## AlN, layered hexagonal, buckling suppressed by constraint, cation-site dopants Zn (8.33%) and Zr (8.33%), wz (0001) in-plane lattice, ε_∥ = -1%, 1 SQS, Al40Zn4Zr4N48
r2SCAN+rVV10 results
mean q_B(Al): 2.52 e
mean q_B(Zn): 1.11 e
mean q_B(Zr): 2.29 e
mean q_B(N): -2.38 e

## the aqueous equilibrium [Hg(H2O)6]²⁺ + C10H12N2O8⁴⁻ ⇌ [Hg(C10H12N2O8)(H2O)]²⁻ + 5 H2O, ligand, in any protonation state: ethylenediaminetetraacetate
ωB97M-V/SMD//B3LYP-D4 with no outer waters results
remark: this method missed its lab check; the method's mean absolute error on like measurements is 9.3 log units
log10 of the association constant at 25 °C: 44.3
ΔG°_rxn(25 °C): -253.1 kJ mol⁻¹

## amorphous indium gallium zinc oxide with an atomic ratio of In:Ga:Zn = 5:1:6, metal with a share of the trapped electrons at an O vacancy holding one H (charge -1; with two electrons trapped on metals)
HSE06 on r2SCAN geometries results
remark: such values missed their lab check, which had only other elements; a learned potential made the glass; most sites may ionize in a larger cell; some sites aren't minima in HSE06; some sites include a lasting rearrangement of the glass; most sites are probably less stable than at charge +1
average absolute ¹¹⁵In quadrupole coupling constant C_Q over 29 sites occupied by In: 279 MHz
¹¹⁵In C_Q magnitude (min. of 29 In sites): 94 MHz
largest ¹¹⁵In NMR quadrupolar coupling magnitude C_Q among 29 sites where the atom in question is indium: 594 MHz
standard deviation (1σ) of the magnitude of the ¹¹⁵In quadrupolar coupling constant C_Q over 29 In sites: 100 MHz
¹¹⁵In C_Q magnitude (mean of the 10 sites with 3 O neighbors): 344 MHz
mean magnitude of the nuclear quadrupole coupling constant C_Q of ¹¹⁵In over the 5 sites bonded to 3 O and 1 H: 283 MHz

## reaction Mo(acac)3* → Mo(acac)2* + acac* on Mo(110) precovered with 8.0 CO per nm², 1.75 nm² cell, acac: acetylacetonate
harmonic transition-state theory on RPBE//rev-vdW-DF2 results
remark: a lower path may have been missed; any barrier to entering the layer is left out; may be too fast, as any rise to the separated fragments isn't counted
log10 of the reactive sticking probability at 300 °C, assuming no blocking by the layer: -39.8

## Ga2O3 in the amorphous phase, O atom (of a hydroxyl; neighbours Ga at 1.89 Å (which has 4 O), Ga at 2.00 Å (4 O); H at 1.035 Å; 1.03 Å from the defect) at an O vacancy holding two H (charge +2; as one H on metal and a hydroxyl; the missing O was bonded to 3 Ga; nearest metals Ga at 1.8 Å, Ga at 1.8 Å, Ga at 2.3 Å, Ga at 2.9 Å and Ga at 3.3 Å)
HSE06 on r2SCAN geometries results
remark: such values missed their lab check; a learned potential made the glass
¹⁷O NMR quadrupolar coupling parameter C_Q: 5.42 MHz
electric field gradient asymmetry parameter: 0.43

## α-cristobalite SiO2(101) slab with single (Q3) silanols at a coverage of 4.9 nm⁻², C atom (in C3H9O4Si; bonded to 3 H and C) of the adsorbed product of the step O-SiHMe(OEt)* + O3 → O-SiH(OEt)(OOOMe)* (earlier: SiHMe(OEt)2 binds at O-H and loses OEt as EtOH), 0.61 nm⁻² coverage
HSE06 ΔSCF on r2SCAN+rVV10 geometries results
remark: its lab check passed, but had no case like this; the product may have lower forms
binding energy E_b of the carbon 1s level with respect to the vacuum level of the surface without adsorbates (calibrated to one measured line): 290.49 eV

## wurtzite AlN, Ca–Li defect pair (Ca(Al)–Li(Al)), charge state 0, total spin 1/2, approximate point group C1
r2SCAN on HSE06 geometries results
total aluminum spin population: 0.04 electrons
total calcium spin population: 0.01 electrons
total lithium spin population: 0.04 electrons
total nitrogen spin population: 0.90 electrons

## hexagonal TiB2 (space group P6/mmm, no. 191), C bound to the Ti vacancy, C with 3 B in its first shell, host B relaxed away from lattice positions, Ti vacancy formation included, chemical potentials from diamond and elemental Ti
PBEsol on rescaled r2SCAN geometries results
remark: not checked against measurements
dissolution energy neglecting zero-point vibrations: 7.70 eV

## cubic Al (space group Fm-3m, no. 225), random distribution of Ge on the Al sublattice, N_defects/N_sites = 12.0/100
DFT-PBEsol results
typical nearest-neighbour Ge–Ge separation: 3.00 Å
typical separation of Ge from its nearest Al neighbour: 2.80 Å
typical nearest-neighbour Al–Al separation: 2.82 Å

## SiH2I2 adsorbed on the bare (111) facet of Pt, coverage 0.94 per nm², reacted: split into SiH (on Pt), H (on Pt) and 2 × I (on Pt), 1 Si-H and 2 I-Si bonds opened
rev-vdW-DF2 results
length of the shortest adsorbate-to-surface Si-Pt bond: 2.28 Å

## NH2- and NH-covered beta-phase Si3N4(10-10) (4.5 and 4.5 per nm², respectively), Cl atom (bonded to Zr; one of 2 alike) of intact adsorbed ZrCl4, 0.76 nm⁻² coverage
r2SCAN+rVV10 results
interatomic distance between bonded Cl and Zr atoms: 2.38 Å
vertical offset Δz from the highest non-H atom of the pre-adsorption surface: 3.6 Å

## amorphous In-Zn mixed oxide with a molar In-to-Zn ratio of 1:2, In atom (bonded to 6 O; 2.53 Å from the defect) at interstitial H (charge -1; as a hydroxyl; nearest metals In at 2.5 Å, In at 2.6 Å, In at 2.8 Å, In at 2.9 Å and In at 3.3 Å)
DFT-r2SCAN results
remark: not checked against measurements; a learned potential made the glass; metals trap two of the electrons, and in HSE06 such forms are almost never as stable as charge +1; includes a lasting rearrangement of the glass; without the cell's charged background, about 0.2 eV higher per unit of positive charge; with the core hole its sign may differ
initial-state chemical shift of the In 1s binding energy from its mean in the defect-free film: -0.08 eV
initial-state indium 1s core-electron binding energy minus that of the same atom without the defect: 0.24 eV

## perovskite SrZrO3 with 1 Zr replaced by C in a supercell of 8 formula units, no residual stress, S.G. P1, a ≤ b ≤ c in the pseudocubic frame, single domain at 0 K under constant strain
r2SCAN+rVV10 with PBEsol's Born charges and ε∞ results
remark: not checked against measurements
secant permittivity along c between ±1 MV/cm: 27.9
change in c-axis polarization on applying 1 MV/cm along c with the stiffer polarity: 2.35 μC/cm2
capacitive energy density on charging to 1 MV/cm along +c or −c, whichever is dielectrically stiffer: 1.17 J/cm³
ΔP_c at 1 MV/cm (E ∥ c, softer sense): 2.42 μC/cm2
electrostatic energy density stored under a field of 1 MV/cm applied in the softer sense of the c axis: 1.21 J/cm³

## isolated Co adatom on the bare ZrN(100) surface
r2SCAN+rVV10 results
remark: this method missed its lab check on barriers; the program warned about an electronic state
hopping barrier along the easiest diffusion direction: 0.538 eV

## amorphous Ga-Zn mixed oxide with a molar Ga-to-Zn ratio of 2:1, Zn atom (bonded to 4 O; 3.33 Å from the defect) at an O vacancy holding one H (charge -1; as H on metal; the missing O was bonded to 3 Ga; nearest metals Ga at 1.5 Å, Ga at 2.0 Å, Zn at 2.7 Å, Ga at 2.8 Å and Zn at 3.4 Å)
LAK on r2SCAN geometries results
remark: such values missed their lab check; a learned potential made the glass; metals trap two of the electrons
C_Q(⁶⁷Zn): 16.6 MHz

## reaction N2H4* → 2 NH2* on Ru(10-15) precovered with 0.6 cymene per nm², 1.69 nm² cell, cymene: p-cymene
harmonic transition-state theory on RPBE//rev-vdW-DF2 results
remark: the search may have missed a lower arrangement of the layer; any barrier to entering the layer is left out
log10 of the reactive sticking probability at 300 °C, assuming no blocking by the layer: 0.0